Task: estimate the DFT-PBEsol result for CaPb₃Ge₂O₈ (C2).
Answer: cell volume per atom 15.1 Å³/atom